Task: estimate the r2SCAN+rVV10 result for RbInTe2 in I4/mcm.
Answer: lowest optical phonon frequency 49 1/cm and maximum phonon frequency ω_max at Γ (with NAC) 188 1/cm

Task: estimate the r2SCAN+rVV10 result for disodium oxide (Na2O) in Fm-3m.
Answer: lowest optical phonon frequency 248 1/cm, maximum phonon frequency ω_max at Γ (with NAC) 455 1/cm and ν(Na) for oscillation in unison with its own images 219 1/cm

Q: What does r2SCAN+rVV10 give for gallium sesquisulfide (Ga2S3) in Cmc21?
A: The lowest optical phonon frequency is 45 1/cm, the maximum phonon frequency ω_max at Γ (with NAC) is 443 1/cm and the total width Δω of the hyperbolic spectral ranges is 157 1/cm.

Q: What does r2SCAN+rVV10 give for TlSe-type thallium indium telluride?
A: The lowest optical phonon frequency is 22 1/cm, the maximum phonon frequency ω_max at Γ (with NAC) is 189 1/cm and the ν(Tl) for oscillation in unison with its own images is 38 1/cm.

Task: estimate the r2SCAN+rVV10 result for TlTaO2I2 in P4/mmm.
Answer: lowest optical phonon frequency -110 1/cm and maximum phonon frequency ω_max at Γ (with NAC) 628 1/cm

Task: estimate the r2SCAN+D4 result for niobium dioxychloride (NbO2Cl) in P21/m.
Answer: lowest optical phonon frequency 65 1/cm, maximum phonon frequency ω_max at Γ (with NAC) 942 1/cm, total width Δω of the hyperbolic spectral ranges 605 1/cm and lowest polar phonon frequency 132 1/cm

Task: estimate the r2SCAN+rVV10 result for TlPbBr3 in Cmcm.
Answer: lowest optical phonon frequency 18 1/cm and maximum phonon frequency ω_max 149 1/cm

Task: estimate the r2SCAN+D4 result for NbVO5 in Pmn21.
Answer: lowest optical phonon frequency 38 1/cm, maximum phonon frequency ω_max at Γ (with NAC) 1062 1/cm, total width Δω of the hyperbolic spectral ranges 745 1/cm and lowest polar phonon frequency 78 1/cm